Calculated properties

Task: estimate the LDA result for intermetallic RbCs2Bi [Fm-3m].
Answer: lowest ω_opt(Γ) (< 0 if imaginary) 29.98 cm-1

Q: What does LDA give for As3P [P-1]?
A: The lowest ω_opt(Γ) (< 0 if imaginary) is 17.38 cm-1.

Task: estimate the PBEsol result for silver indium chloride (AgInCl4) [I-4] (at 6 GPa).
Answer: lowest ω_opt(Γ) (< 0 if imaginary) 33.38 cm-1, mean high-frequency relative permittivity 4.195 and polarization-averaged long-wavelength refractive index 2.048

Q: What does LDA give for zirconium vanadium iodide (ZrVI6) [P-31m] (remark: not the ground state)?
A: The lowest ω_opt(Γ) (< 0 if imaginary) is 38.44 cm-1.

Task: estimate the Stillinger-Weber (force field) result for CdZn4Se4Te [Imm2] (at 2 GPa).
Answer: lowest ω_opt(Γ) (< 0 if imaginary) 49.49 cm-1

Q: What does Stillinger-Weber (force field) give for Hg6SSe2Te3 [P3m1]?
A: The lowest ω_opt(Γ) (< 0 if imaginary) is 19.66 cm-1.

Task: estimate the LDA result for Sc2Zn [I4/mmm].
Answer: lowest ω_opt(Γ) (< 0 if imaginary) 165.0 cm-1

Q: What does r²SCAN give for copper scandium indium nitride (CuSc2InN) [P4/mmm]?
A: The lowest ω_opt(Γ) (< 0 if imaginary) is 78.12 cm-1, the phonon contribution to the basal-plane electrical resistivity at 300 K is 20.02 uOhm cm, the c-axis electron-phonon resistivity at 300 K is 20.79 uOhm cm, the electron-phonon coupling strength λ is 0.320 and the average distance an electron travels between collisions at 300 K is 7.512 nm.